compound  symmetry  case  method  remark  highest optical phonon frequency at Γ [cm⁻¹]
Mg3In2  P-3m1  -  PET-MAD-S 1.6 (machine-learned potential)  without LO-TO splitting  216
Ni8Sn  I4/mmm  +1.5% biaxial strain in the (001) plane  DFT-PBEsol  without LO-TO splitting  271